First-principles data

At the r2SCAN level, Si in place of Hf at the (011) twin boundary in m-HfO2 (substituting for Hf 2.2 Å from the boundary plane, charge 0, one solute atom per 1.13 nm²) (remark: not checked against measurements) shows an E_seg vs. substitutional solute in bulk HfO2 (E_seg < 0: segregation favored) of -0.28 eV.